## SrGa2 (space group P6/mmm)
GGA-PBEsol results
remark: without LO-TO splitting
highest-frequency Γ mode without LO–TO splitting: 225 cm⁻¹

## strontium gold bismuth selenide (SrAuBiSe3) (space group P21/m)
PET-OMat-S (machine-learned potential) results
remark: without LO-TO splitting
highest-frequency Γ mode without LO–TO splitting: 174 cm⁻¹